DFT results

formula  symmetry  method  result
monoclinic Li₄Ca₂MgSi₂N₆  C2/m  r²SCAN+rVV10  depth of the self-trapped hole's level 1.20 eV; hole self-trapping energy 0.379 eV
Mg3SeS2  Cc  DFT-r2SCAN  depth of the self-trapped hole's level 0.90 eV; hole self-trapping energy 0.31 eV
trigonal SrCd₂Cl₆  P-31m  r²SCAN+rVV10  depth of the self-trapped hole's level 2.67 eV; hole self-trapping energy 0.91 eV; hole hopping barrier 0.148 eV
monoclinic CsSH (cesium hydrogen sulfide)  P2₁/m  r²SCAN+rVV10  depth of the self-trapped hole's level 2.51 eV; hole self-trapping energy 0.87 eV